Calculated properties

Task: estimate the r2SCAN+rVV10 result for a surface Ru atom (bonded to 6 Al and 4 Ru, and to C of the adsorbate; 0.1 Å above the adsorbate-free surface's top heavy atom; one of 2 alike) beside reacted Cr(CO)6 (split into C5CrO5 (on Al and Ru) and CO (on Al and Ru)) on clean RuAl(110) surface (coverage 1.00 per nm²) (remark: other products may be lower).
Answer: minimum Ru–Al bond length 2.55 Å, length of the longest ruthenium–aluminum bond 2.67 Å, minimum Ru–Ru bond length 2.90 Å, Ru-Ru bond length (max) 3.07 Å and ruthenium–carbon bond distance to the adsorbate 2.13 Å